With r2SCAN, we obtain for a neutral nickel vacancy defect (site 3 of 4) in Ca3InNi8 (space group R3m, no. 160) (36-atom host supercell) an average displacement of first-nearest-neighbor atoms away from the defect site of 0.065 angstrom and a maximum host-atom displacement of 0.163 angstrom.

Calculations on iron on the ruthenium site in CoRuY2 (space group P4/mmm, no. 123) (1/8 substitution) with r2SCAN (remark: doubtful: the run may have ended in a false, metastable or unconverged electronic or spin state) yield a lattice parameter a of 4.803 angstrom, a lattice parameter c of 3.396 angstrom, a mean distance between the dopant and its 8 nearest neighbours of 2.974 angstrom and an atomic volume change ΔΩ/Ω0 of 2.871 %.

Calculations on Bi8NiPd3Pt4 (space group P-3m1, no. 164) with r2SCAN yield a volume of 22.5 Å³/atom.

With r2SCAN, we obtain for the (100) surface of V7Co (space group I4/mmm) (4.1 Å film) a mean density of states in a window of roughly ±0.2 eV centred on EF of 1.581 states/eV per atom.

Calculations on GaNiZr4 (space group P4/mcc, no. 124) with LDA yield a calculated VBM–CBM gap of 0.00 eV.

Calculations on the (010) surface of Mo3Ti (space group P21/m, no. 11) (6.6 Å thick film) with PBEsol yield a calculated VBM–CBM gap of 0.00 eV.

With HSE06+D3(BJ), we obtain for ordered Si0.5Ge0.5S2 (space group I41/a, no. 88) an average electron effective mass of 0.38 m0.

Calculations on CoRh4 (space group C2/m, no. 12) with r2SCAN yield an E_f of 0.03 eV atom⁻¹.

Calculations on a neutral zinc vacancy defect (site 1 of 2) in ordered Mg0.25Zn0.75O (space group Cmcm, no. 63) (32-atom host supercell) with PBEsol yield a net spin magnetisation per cell of 1.97 Bohr magnetons and a largest local magnetic moment (spin contribution) of 0.271 Bohr magnetons.

Calculations on the (110) surface of CoPdTi4 (space group P4/mmm, no. 123) (8.5 Å thick film) with HSE06 yield a calculated VBM–CBM gap of 0.00 eV.

With SCAN+rVV10, we obtain for a neutral platinum vacancy defect in IrPtSi (space group F-43m, no. 216) (48-atom host supercell) a mean density of states in a window of roughly ±0.4 eV centred on EF of 0.318 states/eV per atom.

With r2SCAN+rVV10, we obtain for a neutral potassium vacancy defect (site 1 of 2) in Fischer's salt (CoK3N6O12) (44-atom host supercell) a net spin magnetisation per cell of 1 Bohr magnetons and a largest local magnetic moment (spin contribution) of 0.080 Bohr magnetons.

Calculations on nickel on the iridium site in B2 AlIr (1/16 substitution) with SevenNet-l3i5 (machine-learned potential) yield an energy of substitution of 0.47 eV.

With WC, we obtain for Ca2Zn3 (space group P4/mbm, no. 127) a mean density of states in a window of roughly ±0.4 eV centred on EF of 0.717 states/eV per atom.

With r2SCAN, we obtain for arsenic on the aluminum site in MoSi2-type AlAu2 (1/9 substitution) an energy of substitution of 1.95 eV.

With r2SCAN, we obtain for a neutral cadmium vacancy defect (site 1 of 2) in ordered Cd0.25Zn0.75O (space group Pm, no. 6) (32-atom host supercell) an average displacement of first-nearest-neighbor atoms away from the defect site of 0.114 angstrom and a maximum host-atom displacement of 0.261 angstrom.

With LDA, we obtain for the (110) surface of AuCaSnY (space group F-43m, no. 216) (5.2 Å thick film) an ionization energy of 3.65 eV.

Calculations on Pd substituting for Pt in Zr2PtNi2 (space group P4/mbm) (1 in 6) with HSE06 yield an energy of substitution of 0.74 eV.

With PET-OMat-S (machine-learned potential), we obtain for a neutral rhodium vacancy defect (site 3 of 4) in CuMn2Rh9 (space group P4/mmm, no. 123) (48-atom supercell, elemental reference states) a defect formation enthalpy ΔHf of 1.74 eV.

With HSE06, we obtain for Ag4Au5Ge (space group P4/mmm, no. 123) a mean density of states in a window of roughly ±0.2 eV centred on EF of 0.236 states/eV per atom.

Calculations on the (010) surface of In2MnS6Zr2 (space group C2/m, no. 12) (10.9 Å thick film) with HISS (remark: not the ground state; doubtful: it includes the strain energy of another functional's geometry) yield a surface formation energy of 0.78 J/m2.

With r2SCAN, we obtain for vanadium on the titanium site in GePdTi (space group P31m, no. 157) (1/9 substitution) a lattice parameter a of 6.568 angstrom, a lattice parameter c of 3.721 angstrom, a mean distance between the dopant and its 11 nearest neighbours of 2.837 angstrom and an atomic volume change ΔΩ/Ω0 of -0.677 %.

Calculations on the (111) surface of Ag2BPd6 (space group Fm-3m, no. 225) (9.3 Å thick film) with HSE06 (remark: doubtful: it includes the strain energy of another functional's geometry) yield a surface formation energy of 1.09 J/m2.

With PBEsol, we obtain for the (10-10) surface of AuCuRh2Sc4 (space group R-3m, no. 166) (6.6 Å thick film) a work function φ of 3.49 eV.

Calculations on a neutral oxygen vacancy defect (site 4 of 5) in ordered Y3Ta0.5Nb0.5O7 (space group C2/m, no. 12) (44-atom host supercell) with WC yield a net spin magnetisation per cell of 0.000 Bohr magnetons and a largest local magnetic moment (spin contribution) of 0.600 Bohr magnetons.

With BEEF-vdW, we obtain for the (100) surface of ordered PbSnSe0.5Te1.5 (space group C2/m, no. 12) (14.5 Å thick film) an electron affinity χ of 4.30 eV.

With PBEsol, we obtain for palladium on the molybdenum site in CGa2Mo2 (space group P63/mmc, no. 194) (1/16 substitution) an energy of substitution of 0.71 eV.

Calculations on nickel on the copper site (4-fold site) in Cu5O8Zn (space group I-4m2, no. 119) (1/10 substitution) with PBEsol (remark: doubtful) yield an energy of substitution of -0.57 eV.

Calculations on a (11-20) film of LiBr (about 8 Å thick, with F for the outermost Br) with HSE06 yield an electron affinity χ of 1.18 eV.

Calculations on the (001) surface of Ni4Pt5 (space group C2/m, no. 12) (7.6 Å thick film) with PBEsol yield a mean density of states in a window of roughly ±0.2 eV centred on EF of 1.707 states/eV per atom, a spin polarization near the Fermi level of -37.81 % and a largest local magnetic moment (spin contribution) of 0.685 Bohr magnetons.

Calculations on Fe3Pt2Ni3 (space group P4mm) with PBEsol yield a mean density of states in a window of roughly ±0.4 eV centred on EF of 1.018 states/eV per atom, a spin polarization near the Fermi level of -36.35 % and a largest local magnetic moment (spin contribution) of 2.884 Bohr magnetons.

Calculations on Co6NiPd2 (space group C2/m, no. 12) with PBEsol yield a mean density of states in a window of roughly ±0.4 eV centred on EF of 1.079 states/eV per atom, a spin polarization near the Fermi level of -64.93 % and a largest local magnetic moment (spin contribution) of 1.733 Bohr magnetons.